At the HSE06 level, Na3Cu3Sb2Se2S6 [P1] shows a calculated band gap of 1.4 eV.